Calculated properties

We ran ωB97M-V//r2SCAN+rVV10 on the ligand transfer F* + Htfac → tfac* + HF (tfac = trifluoroacetylacetonate), which hands tfac to a top Si atom (originally bonded to 3 O and 1 F) on F-covered α-cristobalite SiO2(101), 4.9 F per nm² (surface area of 1.63 nm² per cell) (remark: not checked against measurements; the product has a lower form) and found that its energy of reaction between the separated reactants and the separated products is 0.77 eV and its desorption energy of the volatile product is 0.18 eV.